| crystal | method | remark | diffusion barrier of the Zr_MoV_Mo pair [eV] |
|---|---|---|---|
| zirconium diffusing through bulk molybdenum | RPBE | the same calculation in r2SCAN missed its lab check | 1.30 |